First-principles data

Calculations on an O atom (bonded to 1 Ga and 3 Zn; to 2 Ga and 2 Zn without the defect; 4.00 Å from the defect) at an O vacancy with one H 3.9 Å away (charge -1; as H on metal; the missing O was bonded to 3 Ga; the metals nearest to the vacant site are Ga at 1.3 Å, Ga at 1.5 Å, Zn at 1.8 Å, Zn at 3.2 Å and Zn at 3.3 Å) in amorphous Ga-Zn oxide (Ga:Zn = 1:1) with DFT (r2SCAN) (remark: not checked against measurements; a learned potential made the glass; metals trap two of the electrons; without the cell's charged background, about 0.2 eV higher per unit of positive charge; with the core hole its sign may differ) yield an initial-state O 1s binding-energy shift (relative to its element's mean in the defect-free film) of -0.30 eV and an initial-state O 1s binding-energy shift (relative to the same atom without the defect) of -0.46 eV.
Calculations on an O atom (bonded to 2 In and 1 Zn; 2.57 Å from the defect) at interstitial H (charge +1; as a hydroxyl; nearest metals Zn at 2.4 Å, In at 2.5 Å, Zn at 2.5 Å, In at 2.6 Å and Zn at 3.0 Å) in amorphous indium zinc oxide with an atomic In:Zn ratio of 1:3 with DFT (r2SCAN) (remark: not checked against measurements; a learned potential made the glass; without the cell's charged background, about 0.2 eV higher per unit of positive charge; with the core hole its sign may differ) yield an initial-state O 1s binding-energy shift (relative to its element's mean in the defect-free film) of -0.17 eV and an initial-state O 1s binding-energy shift (relative to the same atom without the defect) of 0.00 eV.
Calculations on an O atom (bonded to 3 In and 1 Ga; 2.75 Å from the defect) at an O vacancy (charge +2; the missing O was bonded to 3 Ga; nearest metals Ga at 1.6 Å, Ga at 2.1 Å, Ga at 2.7 Å, Ga at 2.7 Å and In at 3.2 Å) in a-InGaZnO4 obtained at a quenching rate of 3 K ps⁻¹ with DFT (r2SCAN) (remark: not checked against measurements; a learned potential made the glass; includes a lasting rearrangement of the glass; without the cell's charged background, about 0.2 eV higher per unit of positive charge; with the core hole its sign may differ) yield an initial-state O 1s binding-energy shift (relative to its element's mean in the defect-free film) of 0.67 eV and an initial-state O 1s binding-energy shift (relative to the same atom without the defect) of -0.20 eV.
With DFT (r2SCAN), we obtain for an O atom (bonded to 4 Zn; 3.88 Å from the defect) at interstitial H (charge -1; as a hydroxyl; nearest metals Zn at 2.4 Å, Zn at 2.6 Å, Zn at 2.7 Å, Zn at 2.9 Å and Zn at 3.0 Å) in amorphous indium zinc oxide with an atomic In:Zn ratio of 1:5 (remark: not checked against measurements; a learned potential made the glass; it may ionize in a larger cell; metals trap two of the electrons, and in HSE06 such forms are almost never as stable as charge +1; without the cell's charged background, about 0.2 eV higher per unit of positive charge; with the core hole its sign may differ) an initial-state O 1s binding-energy shift (relative to its element's mean in the defect-free film) of -0.45 eV and an initial-state O 1s binding-energy shift (relative to the same atom without the defect) of -0.03 eV.
Calculations on an O atom (bonded to 1 In and 2 Ga; 3.55 Å from the defect) at an O vacancy (charge 0; the missing O was bonded to 1 In, 1 Ga and 1 Zn; nearest metals Ga at 1.5 Å, In at 1.8 Å, Zn at 2.5 Å, Ga at 3.3 Å and Ga at 3.5 Å) in amorphous In-Ga-Zn oxide (In:Ga:Zn = 1:4:1) with DFT (r2SCAN) (remark: not checked against measurements; a learned potential made the glass; with the core hole its sign may differ) yield an initial-state O 1s binding-energy shift (relative to its element's mean in the defect-free film) of 0.01 eV and an initial-state O 1s binding-energy shift (relative to the same atom without the defect) of 0.21 eV.
With DFT (r2SCAN), we obtain for an O atom (neighbours Zn at 1.97 Å (which has 4 O), In at 2.10 Å (6 O), In at 2.19 Å (4 O), In at 2.42 Å (7 O); 3.58 Å from the defect) at an O vacancy (charge 0; the missing O was bonded to 3 In and 1 Ga; nearest metals In at 1.9 Å, In at 2.1 Å, In at 2.3 Å, Ga at 2.9 Å and Zn at 3.3 Å) in amorphous multicomponent oxide with In, Ga and Zn cations in a mole ratio of 3:1:2 (remark: not checked against measurements; a learned potential made the glass; with the core hole its sign may differ) an initial-state O 1s binding-energy shift (relative to its element's mean in the defect-free film) of -0.26 eV and an initial-state O 1s binding-energy shift (relative to the same atom without the defect) of -0.30 eV.
With DFT (r2SCAN), we obtain for an O atom (bonded to 3 In and 1 Zn; 3.09 Å from the defect) at an O vacancy (charge 0; the missing O was bonded to 1 In and 3 Zn; nearest metals Zn at 1.7 Å, Zn at 1.8 Å, In at 2.2 Å, Zn at 2.7 Å and In at 3.0 Å) in amorphous indium zinc oxide with an atomic In:Zn ratio of 1:2 (remark: not checked against measurements; a learned potential made the glass; it may ionize in a larger cell; includes a lasting rearrangement of the glass; with the core hole its sign may differ) an initial-state O 1s binding-energy shift (relative to its element's mean in the defect-free film) of 0.09 eV and an initial-state O 1s binding-energy shift (relative to the same atom without the defect) of 0.16 eV.
With DFT (r2SCAN), we obtain for an O atom (bonded to 2 In and 1 Ga; 3.78 Å from the defect) at an O vacancy with one H 2.9 Å away (charge -1; as H on metal; the missing O was bonded to 3 In and 1 Zn; the metals nearest to the vacant site are In at 1.9 Å, In at 2.1 Å, Zn at 2.2 Å, In at 2.2 Å and In at 3.6 Å) in amorphous multicomponent oxide with In, Ga and Zn cations in a mole ratio of 4:1:1 (remark: not checked against measurements; a learned potential made the glass; it may ionize in a larger cell; metals trap two of the electrons, and in HSE06 such forms are almost never as stable as charge +1; without the cell's charged background, about 0.2 eV higher per unit of positive charge; with the core hole its sign may differ) an initial-state O 1s binding-energy shift (relative to its element's mean in the defect-free film) of 0.11 eV and an initial-state O 1s binding-energy shift (relative to the same atom without the defect) of 0.08 eV.